Calculated properties

Calculations on Si: silicon with 1 B and 1 P added, and 4 Si removed, structure 37e221 with PBEsol yield an energy referenced to the starting point of -0.30 eV.